Crystal & Symmetry & System & Theory & Remark & Result \\
\hline
CaMgAg4Se8 & I-4 & - & PBEsol & - & formation energy -0.38 eV atom⁻¹ \\
Na$_{2}$ScO$_{6}$I & R-3, #148 & - & MS2 & - & volume 11.7 Å³ per atom \\
CdZn$_{3}$Se$_{3}$Te & Pmm2, #25 & - & HSE06 & - & a 4.183 Å; unit-cell parameter b 4.184 Å; unit-cell edge length c 11.88 Å; calculated density 5.377 g/cm^3; nearest-neighbor distance averaged over all atoms 2.531 Å \\
BaCaBiTaO$_{6}$ & Cm, #8 & - & GW (G₀W₀@HSE06) & - & calculated energy gap 3.99 eV \\
MgCd$_{2}$Hg$_{2}$Se$_{5}$ & I-4m2, #119 & - & MACE-MPA-0 (machine-learned potential) & without LO-TO splitting & highest optical phonon frequency at Γ 270 cm-1 \\
IrNi$_{5}$ & Cmmm, #65 & -2.25% equibiaxial strain in (010), other strain components zero & PBEsol & without LO-TO splitting & highest optical phonon frequency at Γ 315 cm-1 \\
SbAu3 & Pmmn & - & PBEsol & - & DOS within ~0.2 eV of E$_{F}$ 0.375 states/eV per atom; G$_{VRH}$ 11.95 GPa; Young's modulus (Voigt–Reuss–Hill average) 34.58 GPa; ν$_{H}$ 0.447; longitudinal wave velocity of the polycrystalline aggregate 2.861 km/s; speed of sound (shear waves, polycrystal) 0.884 km/s \\
MgScCu$_{2}$ & Fm-3m, #225 & +1% (111) biaxial strain & PBEsol & without LO-TO splitting & highest optical phonon frequency at Γ 278 cm-1 \\
BaMgAg$_{2}$Al & Imm2, #44 & - & HISS & - & calculated energy gap 0.00 eV \\
NiPdSi$_{4}$ & P4/mmm, #123 & - & OFR2 & - & volume 14.5 Å³ per atom \\
TaNbMo$_{8}$ & Cmmm, #65 & -1% (001) biaxial strain & r2SCAN & - & frequency of the lowest Γ-point optical mode (negative values denote imaginary frequencies) 110.2 cm-1 \\
SrCaZn2Te2O10 & C2 & - & EV93 & - & average high-frequency dielectric constant 3.584; n$_{∞}$ (orientational average) 1.893 \\